optB88-vdW gives Fe substituting for Pd in PdAl2 [Fm-3m] (1 in 16) a density of states within about 0.4 eV of the Fermi level of 0.393 states/eV per atom.

AM05 predicts that a neutral strontium vacancy defect in Sr-In compound Sr2In [I4/mmm, tetragonal] (calculated in a cell of 27 atoms) has a density of states within about 0.4 eV of the Fermi level of 0.744 states/eV per atom.

In experiments on ErAgTe2 (P-421m), the density is 7.6 g/cm³ (tetragonal, AgGdTe2 type, single crystal, X-ray). DFT (PBEsol) gives ErAgTe2 (erbium silver telluride) [P-42_1m, tetragonal] a lattice constant a of 6.911 Å, a lattice constant c of 4.729 Å, a density of 7.797 g/cm³, a mean distance to the nearest neighbour of 2.873 Å and a shortest distance between two atoms of 2.841 Å.

HSE06 hybrid DFT gives neutral interstitial platinum in Rb2PtAs2 (rubidium platinum arsenide) [C2/c, monoclinic] (30-site supercell, all Δμ = 0 relative to the elemental phases) a defect formation energy of 0.74 eV.

r2SCAN meta-GGA gives ZrRhCuSi2 (zirconium rhodium copper silicide) [I-4m2, tetragonal] a volume of 14.7 Å³/atom.

HSE06 hybrid DFT gives the La-Ag-Ga compound La2AgGa10 [C2/m, monoclinic] a density of states within about 0.4 eV of the Fermi level of 0.235 states/eV per atom.

r2SCAN meta-GGA predicts that the (010) face of PdPtTe2Se2 [P2_1/c, monoclinic] (16.3 Å thick film) has a surface energy of 0.33 J/m2.

HSE06 hybrid DFT gives V2MoSi2 (vanadium molybdenum silicide) [P4/mbm, tetragonal] a density of states within about 0.4 eV of the Fermi level of 0.500 states/eV per atom.